DFT results

We ran r2SCAN on La5CuZn4 (P4/mmm) and found that its calculated band gap is 0.0 eV. When Rb3CdNp2O9 (P-3m1) is calculated with HSE06, the calculated band gap is 2.6 eV.